First-principles data

amorphous In-Ga-Zn oxide (In:Ga:Zn = 1:3:2), O atom (of a hydroxyl; neighbours Ga at 1.92 Å (which has 5 O), In at 2.18 Å (5 O); H at 0.980 Å; 0.98 Å from the defect) at interstitial H (charge +1; as a hydroxyl; nearest metals Ga at 2.5 Å, In at 2.6 Å, Zn at 2.7 Å, Ga at 2.9 Å and Ga at 3.3 Å) | LAK ΔSCF on r2SCAN geometries (remark: a learned potential made the glass; without the cell's charged background, about 0.2 eV higher per unit of positive charge) | O 1s BE shift vs. mean O BE of the defect-free film: 1.38 eV